DFT results

| compound | symmetry | case | method | remark | result |
|---|---|---|---|---|---|
| (10-11) Zr<sub>2</sub>N<sub>2</sub>Se surface | P6<sub>3</sub>/mmc, no. 194 | 12.2 Å film | r2SCAN meta-GGA | - | surface energy 1.74 J/m2 |
| Al<sub>5</sub>NiLa<sub>3</sub> | P-62m, no. 189 | Sn replacing Al (6-fold site), 10% Sn | HSE06 hybrid DFT | - | density of states N(E) averaged over approximately E<sub>F</sub> ± 0.4 eV 0.404 states/eV per atom |
| kingstonite (Rh<sub>3</sub>S<sub>4</sub>) | - | neutral S vacancy defect (site 1 of 4), 42-atom cell, S-rich | vdW-DF-C09 | doubtful: it includes the strain energy of another functional's geometry | ΔE<sub>f</sub> 3.32 eV |
| GaPd<sub>2</sub>Y<sub>2</sub> | P4/mbm, no. 127 | - | r2SCAN meta-GGA | - | mean atomic volume 21.0 Å³ per atom |
| Nb<sub>3</sub>TiCN<sub>3</sub> | R3m, no. 160 | - | SevenNet-0 (machine-learned potential) | without LO-TO splitting | ω<sub>max</sub>(Γ) 544 cm-1 |
| Ta<sub>2</sub>FeBa<sub>3</sub>O<sub>9</sub> | P-3m1, no. 164 | neutral Fe antisite on the Ta site, 30-atom cell | DFT (PBEsol) | - | density of states N(E) averaged over approximately E<sub>F</sub> ± 0.4 eV 0.209 states/eV per atom; spin polarization near E<sub>F</sub> -59.91 %; total spin magnetic moment of the cell 12.37 μB; max. atomic spin moment m<sub>s</sub> 3.817 μB |
| Ba3SiCl2 | Immm | neutral Cl vacancy, 30-atom cell, from the pure elements | r2SCAN+rVV10 | - | ΔE<sub>f</sub> 4.87 eV |
| TaHf<sub>2</sub>SSe<sub>5</sub> | Cm, no. 8 | nanosheet, 1 layer | DFT-LDA | doubtful: it includes the strain energy of another functional's geometry | ΔE<sub>f</sub> -1.13 eV/atom |
| Sn<sub>3</sub>CeS<sub>8</sub> | Pm-3m, no. 221 | - | DFT (PBEsol) | - | theoretical band gap E<sub>g</sub> 0.00 eV |
| Mg4CdZnO6 | C2/m | neutral Zn-on-Mg antisite (site 1 of 2), 24-atom cell | r2SCAN meta-GGA | - | mean radial displacement of the defect's first coordination shell (positive outward) 0.021 Å; maximum host-atom displacement 0.029 Å |
| V<sub>2</sub>BaP<sub>4</sub>O<sub>14</sub> | P-1, no. 2 | Cl replacing O (site 5 of 7), 1 in 28 | DFT (PBEsol) | - | a-axis length 6.320 Å; lattice constant b 6.309 Å; unit-cell edge length c 7.951 Å; avg. dopant–NN distance 2.078 Å; relative change in volume per atom 3.467 % |
| Ti10Si7 | P-31m | Al substituting for Si (12-fold site), 1 in 14 | r2SCAN meta-GGA | - | substitutional energy 1.18 eV |
| AgAuPdSc | I-4m2, no. 119 | neutral H interstitial, 32-atom cell | r2SCAN+SOC | - | density of states N(E) averaged over approximately E<sub>F</sub> ± 0.4 eV 0.351 states/eV per atom |
| Al<sub>5</sub>Ir<sub>4</sub>Nb | P4/mmm, no. 123 | - | PET-OMat-S (machine-learned potential) | - | elastic tensor component C<sub>44</sub> 121.6 GPa; Voigt-Reuss-Hill Poisson ratio ν<sub>VRH</sub> 0.279; longitudinal sound speed in the polycrystalline material 5.438 km s⁻¹; polycrystalline shear wave velocity 3.013 km s⁻¹; θ<sub>D</sub>^el 411.2 K |
| Pd<sub>2</sub>Co<sub>5</sub>Fe<sub>7</sub> | P4/mmm, no. 123 | Ir replacing Co (13-fold site), 20% Ir | HSE06 hybrid DFT | doubtful: it relaxed to a cell whose proportions differ from the given one's by over 8% | density of states N(E) averaged over approximately E<sub>F</sub> ± 0.4 eV 0.303 states/eV per atom; spin polarization near E<sub>F</sub> -27.49 %; total spin magnetic moment of the cell 32.52 μB; max. atomic spin moment m<sub>s</sub> 3.678 μB |
| (100) GaInNSb surface | Pmn2<sub>1</sub>, no. 31 | 7.6 Å film | GAM | - | ionization potential (IP) 4.79 eV |
| InLa<sub>4</sub>Cl<sub>5</sub> | C2/m, no. 12 | neutral La vacancy defect (next to 4 Cl and 2 In), 30-atom cell | r2SCAN meta-GGA | - | mean radial displacement of the defect's first coordination shell (positive outward) 0.062 Å; maximum host-atom displacement 0.550 Å |
| (010) Pt<sub>6</sub>Ge<sub>3</sub>Si surface | Amm2, no. 38 | 7.0 Å film | HSE03 | - | theoretical band gap E<sub>g</sub> 0.00 eV |
| VCo3 | Pm-3m | Bi substituting for V, 1 in 8 | optB88-vdW | doubtful: it includes the strain energy of another functional's geometry | substitutional energy 3.05 eV |
| FeCoHfSi2 | I-4m2 | (100) surface, 3.8 Å film | r2SCAN meta-GGA | - | magnetic moment per atom 0.59 μB/atom |
| (100) Bi<sub>2</sub>SnAu surface | Pmmn, no. 59 | 3.9 Å film | PBEsol+D3(BJ) | doubtful | density of states N(E) averaged over approximately E<sub>F</sub> ± 0.2 eV 0.538 states/eV per atom |
| (010) CsHO surface | Pnma, no. 62 | 8.6 Å film | DFT (PBEsol) | - | ionization potential (IP) 3.26 eV |
| Bi<sub>4</sub>Au<sub>2</sub>Rh | C2/m, no. 12 | neutral Au antisite on the Rh site, 28-atom cell | BLYP | - | density of states N(E) averaged over approximately E<sub>F</sub> ± 0.4 eV 0.474 states/eV per atom |
| famatinite Cu<sub>3</sub>SbS<sub>4</sub> | - | - | DFT-LDA | - | density of states N(E) averaged over approximately E<sub>F</sub> ± 0.4 eV 0.295 states/eV per atom |
| Ga<sub>5</sub>InBAs<sub>7</sub> | R3m, no. 160 | Sn replacing In, 1 in 4 | r2SCAN meta-GGA | doubtful: it includes the strain energy of another functional's geometry | substitutional energy 0.82 eV |
| Si<sub>8</sub>C<sub>7</sub>Ge | F-43m, no. 216 | N replacing C (site 2 of 2), 1 in 28 | rMS-RPBEl | doubtful: it includes the strain energy of another functional's geometry | substitutional energy -0.01 eV |
| CaMgSn | Pnma | Cd substituting for Mg, 25% Cd | DFT (PBEsol) | - | density of states N(E) averaged over approximately E<sub>F</sub> ± 0.4 eV 0.216 states/eV per atom |
| ZnAu<sub>5</sub>Pd<sub>2</sub> | Pbam, no. 55 | - | r2SCAN meta-GGA | - | density of states N(E) averaged over approximately E<sub>F</sub> ± 0.4 eV 0.259 states/eV per atom |
| Pt<sub>4</sub>NiCo<sub>2</sub>Mn | Fmm2, no. 42 | - | DFT (PBEsol) | - | theoretical band gap E<sub>g</sub> 0.00 eV |
| SSeTeZn₃ | Imm2 | (100)-oriented surface, 6.1 Å slab | DFT (PBEsol) | - | EA 3.78 eV |
| (100) Mo<sub>2</sub>WNb surface | Immm, no. 71 | 11.1 Å film | DFT (PBEsol) | - | density of states N(E) averaged over approximately E<sub>F</sub> ± 0.2 eV 0.958 states/eV per atom |
| (110) In<sub>5</sub>YCa<sub>4</sub> surface | P4/mmm, no. 123 | 5.4 Å film | r2SCAN meta-GGA | - | density of states N(E) averaged over approximately E<sub>F</sub> ± 0.2 eV 0.790 states/eV per atom |